First-principles data

formula & space group & theory & average distance from the Cu site to its 8 nearest neighbors [Å] \\
\hline
Ru4Cu2NiAl7 & C2/m & GGA-PBEsol & 2.576 \\